DFT results

Al2B4N5Sb (Cm) | rev-vdW-DF2 (remark: doubtful: the cells may differ in a second way, such as a distortion that only some of them made, so their differences needn't come from the stated change) | energy of formation -0.5 eV/atom
BiSn2ScO6 (Amm2) | SevenNet-0 (machine-learned potential) | energy of formation -1.6 eV/atom
Sr2HfTiO6 (Amm2), started as Amm2 | r2SCAN meta-GGA | energy of formation -3.5 eV/atom
InTi3O6 (R3) | SevenNet-l3i5 (machine-learned potential) | energy of formation -2.5 eV/atom
PbSiGe2 (P-4m2) | MACE-MPA-0 (machine-learned potential) | energy of formation 0.2 eV/atom
YPdC2 (Amm2) | RPBE (remark: doubtful: it includes the strain energy of another functional's geometry) | energy of formation -0.2 eV/atom
TaPb2ScO6 (Pmm2) | revTPSS (remark: doubtful: it includes the strain energy of another functional's geometry) | energy of formation -2.3 eV/atom
Ge3HfO8 (C2/m) | TPSS (remark: doubtful: it includes the strain energy of another functional's geometry) | energy of formation -2.1 eV/atom